Computed values

Sn0.733La0.267Te in Fm-3m, random alloy
functional: r2SCAN+rVV10
remark: The cell didn't keep the structure that is given, since its atoms moved up to 1.9 Å from their sites, so its values are those of a distorted form
mean Sn–Te bond distance in the given structure: 3.34 Å
mean La–Te bond distance in the given structure: 3.26 Å

Ru₀.₃₆₇Hg₀.₆₃₃S in F4̄3m, No. 216, random-alloy phase
functional: r2SCAN+rVV10
remark: The cell didn't keep the structure that is given, since its atoms moved up to 1.6 Å from their sites, so its values are those of a distorted form
mean Hg–S bond distance in the given structure: 2.64 Å
mean Ru–S bond distance in the given structure: 2.27 Å